DFT results

Within transition-state theory on rev-vdW-DF2//r2SCAN+rVV10, H2 adsorbed on amorphous Si3N4 with 4.3 NH2 and 4.3 NH per nm², carrying the product of N-H* + Mo(NtBu)2(NMe2)2 → N-Mo(NtBu)2(NMe2)* + HNMe2 (2.33 nm² supercell) (remark: not checked against measurements; one patch of a glass that a learned potential made; the slab has a lower form) is found to have an Arrhenius parameter E_a of molecular desorption at 250 °C of 0.00 eV, a log10 of the molecular desorption rate constant in s⁻¹ at 150 °C of 12.9, a log10 of the molecular desorption rate constant in s⁻¹ at 250 °C of 12.9, a log10 of the molecular desorption rate constant in s⁻¹ at 350 °C of 12.9 and a log10 of the molecular desorption rate constant in s⁻¹ at 450 °C of 12.8.